First-principles data

r2SCAN molecular dynamics predicts that the recoil ejection of Si from the surface of α-cristobalite SiO2(101) with 4.9 Si-H per nm² (kick along the outward normal to the Si atom, which has 4 Si-O bonds to the surface and lies 2.36 Å below the highest atom, 1.63 nm² cell at 0 K, one trajectory after a recoil of 30.41 eV, the departing fragment being the kicked atoms with any ligands that hung on them, less any that have broken away) has a KE_⊥ of the departing fragment at 3.82 fs of 25.85 eV, a KE_⊥ of the departing fragment at 8.07 fs of 20.43 eV, a KE_⊥ of the departing fragment at 11.82 fs of 18.31 eV, a KE_⊥ of the departing fragment at 16.7 fs of 14.16 eV, a KE_⊥ of the departing fragment at 22.28 fs of 10.71 eV and a KE_⊥ of the departing fragment at 28.88 fs of 7.34 eV.